Calculated properties

1. a-In–Ga–Zn–O with cation ratio In:Ga:Zn = 10:1:1, mean spectrum of 8 random O atoms, defect-free, quenched sample 2, 1 eV broadening, energy scale calibrated to ZnO's measured peak: r2SCAN with half a core hole (remark: such values missed their lab check; a learned potential made the glass) O K-edge absorption onset at a cross section of 0.25 Mb 531.28 eV, normalized first moment of the O K-edge XAS spectrum over 528–548 eV 538.34 eV, O K-edge XANES peak energy (peak 1 of 2) 533.7 eV, absorption peak position E_peak at the O K edge (peak 2 of 2) 537.9 eV
2. CH3OH* dissociation to CH2OH* and H* on the Ru(0001) surface with 1.3 preadsorbed EtCp ligands per nm², 1.59 nm² cell: r2SCAN+rVV10//rev-vdW-DF2 (remark: the same calculation in rev-vdW-DF2 missed its lab check on clean surfaces' barriers) activation barrier relative to the adsorbed reactant 0.74 eV, reverse Ea relative to isolated adsorbed products 1.12 eV
3. gas-phase dissociation AlCl3(NMe3) → AlCl2(NMe3) + Cl: B2GP-PLYP-D3(BJ)//ωB97X-D3(BJ) (remark: not checked against measurements) bond dissociation energy (BDE) at 0 K 5.38 eV
4. Si_Hf defect at the head-to-tail 90° (011) domain wall in Pca21 HfO2, a twin that exchanges b and c, by the operation (a,c,b), charge 0, defect at (0.5, 0.5, 0) of the non-polar parent's cell, one defect per 74 Å² of wall, wall moving with oxygen staying in its cation tetrahedron: PBEsol on r2SCAN+rVV10 geometries (remark: not checked against measurements; the wall slides freely from some places; only estimated from the clean wall's barrier) overall barrier to wall passage through the defect, lower-barrier direction 0.816 eV, overall DW propagation barrier across the defect site (harder direction) 0.837 eV
5. H3PO4-induced splitting of GaCl2(H2O)-AsH2 (GaAs model cluster) at its Ga–As bond under aqueous conditions, 3 further explicit waters, etchant at 1 mol/L, a path on which the metal first binds the new group: PBE0-D3(BJ)/SMD//B3LYP-D4 (remark: this method missed its lab check; includes the metal's uptake of water; the metal may hold too few waters) ΔG(separated reactants → reactant complex) at 25 °C 0.8 kJ/mol, free energy of the Ga–O bond-forming transition state TS1 relative to the isolated reactants at 25 °C 39.2 kJ/mol, G_rel of the 1st intermediate (intact bond, new metal-bound group other than H2O, T = 25 °C, referenced to separated reactants) -27.1 kJ/mol, Gibbs energy ΔG at 25 °C of transition state 2 (2 hydrogen transfers) referenced to infinitely separated reactants 25.8 kJ/mol, ΔG of the second intermediate vs. separated reactants (bond intact, new ligand other than H2O on the metal, 25 °C) -2.1 kJ/mol, TS3 free energy vs. free reactants (Ga-As bond rupture, 25 °C) 11.6 kJ/mol
6. cubic Nb (niobium) (space group Im-3m), Zn solute–vacancy exchange jump into a neighboring Nb site, 2.86 Å jump with fractional vector 0.5, 0.5, 0.5: r2SCAN (remark: not checked against measurements) migration barrier 0.79 eV
7. reaction Rh(Me-amd)(CO)2(g) + 2 SiH2I2(g) → RhSi(s) + SiI4(g) + CH3CHNCH3(g) + HCN(g) + 2 CO(g) + 5/2 H2(g), Me-amd: N,N'-dimethylacetamidinate: rev-vdW-DF2 (remark: this method missed its lab check, putting depositions too far uphill) E_elec(products) − E_elec(reactants) 1.22 eV, Gibbs free energy change at 200 °C for gaseous reactants and products each at 1 bar -1.85 eV, Gibbs free energy change at 300 °C for gaseous reactants and products each at 1 bar -2.40 eV, Gibbs free energy change at 400 °C for gaseous reactants and products each at 1 bar -2.95 eV
8. gaseous B(vinyl)3, name: trivinylborane: ωB97X-D3(BJ) r(B-C) (center to ligand) 1.564 Å, bond angle ∠(C–B–C) 120 °